Simulation summary

BEEF-vdW gives Co6In2Sc3Zn (C2/m) a theoretical energy band gap of 0.00 eV.
PET-OMat-S (machine-learned potential) predicts that Bi2CoO6 (P-31m) has an incompressibility of 100 GPa.
rVV10 predicts that As8GeSe8Sn7 (P2) (at 4 gigapascals) has a volume per atom of 26.6 Å^3/atom.
optPBE-vdW predicts that AlCuPtRu (P42/mmc) (at the lattice parameters of PtAgCuAl) has a DOS near EF (about ±0.2 eV) of 1.345 states/eV per atom.
r2SCAN predicts that Cu2S2Se2SiZn (Fmm2) (at 6 gigapascals) has a min. optical phonon freq. at Γ (imag. as negative) of 65.43 1/cm.
PBEsol predicts that CuPt2W (P4/mmm) has a volume per atom of 14.2 Å^3/atom.
LDA gives Mg3Ca (Pm-3m) a DOS near EF (about ±0.2 eV) of 0.636 states/eV per atom and an average electron speed at the Fermi level of 7.098 10⁵ m/s.
PBEsol gives Li2BaSiS4 (I-42m) a me* of 0.43 m_0.
PBEsol predicts that Au5Al (P4/mmm) (on the lattice of Pt5Al) (remark: doubtful) has an intraband plasma frequency ωp (E ∥ c) of 7.196 eV.
PBEsol gives tetragonal LiO2Y a polycrystalline shear modulus in the Voigt-Reuss-Hill approximation of 40.57 GPa, a VRH-averaged elastic modulus E of 108.0 GPa, a second-order elastic constant C11 of 237.4 GPa, a second-order elastic constant C12 of 122.7 GPa and a second-order elastic constant C13 of 79.42 GPa.
PBEsol predicts that GaInOSe2 (Cc) has a crystallographic density Dx of 4.539 g/cm^3, an average nearest-neighbor distance of 2.093 angstrom, a unit-cell edge length a of 10.62 angstrom, a unit-cell parameter b of 8.075 angstrom, a cell parameter along the c axis of 7.657 angstrom and a β (conventional cell) of 127.0 degrees.
LDA gives PSbSiZn (Cc) ((001)-plane biaxial strain: -1.5%) a theoretical lowest direct band-gap energy E_dir of 0.939 eV.